Calculated properties

HSE06 run on Mg3Y3Pd2Au (10-10) in #189, 19.3-Å-thick slab finished: computed band gap = 0.00 eV
PBEsol run on FeN2 in Pnnm finished: density of states within about 0.4 eV of the Fermi level = 0.894 states/eV per atom
HISS run on Ta2NbWS8 in #187 finished: density of states within about 0.4 eV of the Fermi level = 0.418 states/eV per atom
r²SCAN run on La6Ni4N6Sb3P in #38 finished: volume = 17.7 Å³/atom
r²SCAN-L run on Sc2Ni12P7 in #174, v(Sc)[0] center (18-fold site), 42-atom supercell finished: density of states within about 0.4 eV of the Fermi level = 0.564 states/eV per atom
BEEF-vdW run on Ba3Ir4In4 in #121, N(i)[0] center, 33-atom supercell finished: density of states within about 0.4 eV of the Fermi level = 0.650 states/eV per atom
PBEsol run on WSSe, Sb(W) center (next to 4 S and 2 Se) in a sheet, Sb doping level: 25% (remark: doubtful) finished: work function = 5.18 eV
r²SCAN run on Ba4N2HBr in R-3m, (11-20) surface, 10.0 Å film finished: ionization energy = 2.27 eV
PBEsol run on Cu4Al, (110) surface slab, t_film ≈ 12 Å, surface ∥ parent {210}_cubic finished: lattice constant a = 3.600 Å, lattice constant b = 8.107 Å, mean distance to the nearest neighbour = 2.490 Å, height between the outermost atoms = 11.04 Å
PBEsol run on PdAgTl2Cl6 in Fm-3m, neutral Tl vacancy, 40-atom cell, from the pure elements (remark: doubtful) finished: defect formation energy = 1.67 eV
rVV10 run on In2TeSe in Cm, sheet, 1 layer finished: hole mass (harmonic mean over directions) = 0.829 m_e
HSE06 run on double perovskite Cs2NaSbCl6 in Fm-3m, neutral Li interstitial, 30-atom cell, from the pure elements finished: defect formation energy = -0.75 eV
PBEsol run on NaAuI4O12 in #1, W(I) center (site 2 of 4), on 1 of 8 sublattice sites (remark: doubtful: two programs disagree under PBEsol) finished: substitution energy = -4.97 eV
AM05 run on Rb2SiH5F in #107, v(H)[0] center (site 1 of 2), pure-element reservoirs, 36-atom supercell (remark: doubtful: it includes the strain energy of another functional's geometry) finished: defect formation energy = 1.46 eV
PET-MAD-S 1.6 (machine-learned potential) run on Pt3AgGa2 (110) in #123, 8.1-Å-thick slab finished: surface energy = 1.22 J/m2
r²SCAN+rVV10+SOC run on LaIrPdAs2 in #129, Pb(As) center (5-fold site), on 1 of 16 sublattice sites (remark: doubtful: it includes the strain energy of another functional's geometry) finished: substitution energy = 1.19 eV